Calculated properties

At the r2SCAN meta-GGA level, cation-codoped polar orthorhombic HfO2 containing Ba (6.25% of cation sites) and W (6.25% of cation sites) (zero stress, single Hf28Ba2W2O64 SQS, single domain, axis 1 ∥ long axis, axis 3 ∥ P (fluorite reference)) (remark: not checked against measurements; uncertain, as one strain is very soft) shows a piezoelectric constant d33 of -3.1 pm/V, a piezoelectric constant d31 of -16.2 pm/V, a piezoelectric constant d32 of -0.6 pm/V, a piezoelectric constant d15 of -9.6 pm/V and a piezoelectric constant d24 of 7.8 pm/V. At the harmonic transition-state theory on r²SCAN+rVV10//rev-vdW-DF2 level, Si2H6* dissociation to 2 SiH3* on Ru(10-15) pre-covered with 8.9 O atoms/nm² (supercell area of 1.35 nm²) (remark: the same calculation in rev-vdW-DF2 missed its lab check on clean surfaces' barriers; the layer rearranges into a higher form than its reference, and a lower one may exist; the search may have missed a lower arrangement of the layer) shows a log10 of the backward rate constant in s⁻¹ (300 °C, per site at unit coverages) of -17.9 and a log10 of the reaction probability per collision from the gas (300 °C, if the layer doesn't block it) of 0.0. At the DD-r²SCAN level, a F dopant on an O site neighboring a Sc dopant on a Hf site in ordered Hf0.5Zr0.5O2 in Pc (alloy with ordered site occupancies, energetically preferred defect structure taken separately for each charge) (remark: the supercell may bias an open shell's anisotropy; not checked against measurements) shows a lowest principal value of the elastic dipole (positive if it expands the crystal) (charge -1, Fermi level at the valence band top) of 0.0 eV, a middle principal value of the elastic dipole (positive if it expands the crystal) (charge -1, Fermi level at the valence band top) of 7.0 eV and a highest principal value of the elastic dipole (positive if it expands the crystal) (charge -1, Fermi level at the valence band top) of 7.6 eV. At the r2SCAN meta-GGA level, Ta-site Zr in amorphous Ir45Ta55 (averaged over the different sites) (remark: not checked against measurements; a learned potential made the glass; only 2 sites gave a value) shows a substitution energy (against bulk Zr and bulk Ta) of 0.42 eV. At the level of a mean-field microkinetic model on optB88-vdW//rev-vdW-DF2 (worse than guessing on published processes), thermal-mode ALD of Mo5Si3, step 1 MoOCl4, step 2 Si3H8, on the Si-terminated Mo5Si3(110) growth surface (doses: 10 Pa for 2 s then 100 Pa for 10 s, with 5 s purges) (remark: this model missed its lab check; saturation is unsure, as dense layers rebuild the surface; no growth of Mo5Si3, with solid SiO2 favoured; that may be false, as this functional puts deposition too far uphill) shows a net Mo growth per cycle (400 °C) of 0.00 atoms/nm² and a net Si growth per cycle (400 °C) of 0.00 atoms/nm². At the HISS level, a Sb dopant on a Ga site in monoclinic gallium(III) oxide (on Ga bonded to 6 O at 2.00 Å on average, magnetization 1 μB per cell at charge +1 and 0 μB per cell at charge 0) (remark: one charge is never the lowest (negative U); this method missed its lab check) shows a transition level above valence band (+1/0) of 3.97 eV and a transition level below conduction band (+1/0) of 1.42 eV. At the PBE0-D3(BJ)/SMD//B3LYP-D4 level, the aqueous cleavage of the B-N bond of B(NH2)2-NHB(NH2)2 (a cluster model of boron nitride) by OH⁻ (3 further explicit waters, etchant at 1 mol/L, associative path) (remark: this method missed its lab check) shows a Gibbs energy of the reactant complex relative to the separated reactants (25 °C) of 28.3 kJ/mol, a Gibbs energy of the first transition state relative to the separated reactants (B-O forms, 25 °C) of 99.0 kJ/mol, a Gibbs energy of the first intermediate relative to the separated reactants (adduct, 25 °C) of 54.9 kJ/mol, a Gibbs energy of the second transition state relative to the separated reactants (H transfer, 25 °C) of 69.4 kJ/mol, a Gibbs energy of the second intermediate relative to the separated reactants (adduct, 25 °C) of 66.4 kJ/mol and a Gibbs energy of the third transition state relative to the separated reactants (B-N breaks, 25 °C) of 75.3 kJ/mol. According to RPBE ΔSCF on r²SCAN+rVV10 geometries, a Hf atom (bonded to O, H and 11 C, and to Mo of the surface) of intact adsorbed Hf(MeCp)2Me(OMe) on bare Mo(110) (coverage 0.65 per nm²) (remark: its lab check passed, but had no case like this; partly dissociated, with a bond stretched by over 18%; its calibration, in a metal, may not carry over; at best metastable, as a reacted form is lower; less sure for a transition metal in a compound) has a core-level Hf 4f7/2 binding energy (from the Fermi level, calibrated to one measured line) of 16.20 eV.